Computed values

* arsenopyrite-type RuSbS, light: sun, lifetime: 1, gap: G0W0, bands: semilocal: a photovoltaic cell's simulation (drift-diffusion, with G0W0's gap and AMSET on r2SCAN's bands) cell efficiency in sunlight 14.1 %, open-circuit voltage in sunlight 0.68 V, short-circuit current per watt in sunlight 272 mA/W, fill factor in sunlight 76 %
* Mo2TeSe3 (space group P21/m), light: sun, lifetime: 1, gap: HSE06, bands: semilocal: a photovoltaic cell's simulation (drift-diffusion, with HSE06's gap and AMSET on r2SCAN's bands) cell efficiency in sunlight 8.2 %, open-circuit voltage in sunlight 0.53 V, short-circuit current per watt in sunlight 218 mA/W, fill factor in sunlight 72 %